Computed values

Calculations on LiF (Fm-3m) (-2% biaxial strain in the (111) plane) with DFT-PBEsol yield an energy relative to the unstrained cell of 4.613 meV/atom and a mean in-plane stress, positive in tension of -3.844 GPa.

Calculations on bcc Ta (+2% biaxial strain in the (001) plane) with spline MEAM (force field) yield an energy relative to the unstrained cell of 11.27 meV/atom and a mean in-plane stress, positive in tension of 4.716 GPa.